Calculated properties

With r2SCAN+U ΔSCF, scaled to measurement, we obtain for La2MgO2Se2 (Ibam) an estimated energy of Ce³⁺'s lowest 4f-5d absorption of 2.88 eV.